Computed values

Formula  Symmetry  System  Functional  Calculated band-gap energy [eV]  expt.
germanium diphosphide (GeP2)  Pa-3  -  vdW-DF3-opt2  0.0  -
ZnSnS2  R3m  -  r2SCAN0  2.3  -
TaAu3Se4  P-43m  -  DFT-HSE06  1.2  -
fluorite-type platinum dialuminide  Fm-3m  +2.4% uniaxial strain along [111]  rVV10+SOC  0.0  unstrained PtAl2 (Fm-3m): band gap = 0 eV (a metal, no gap)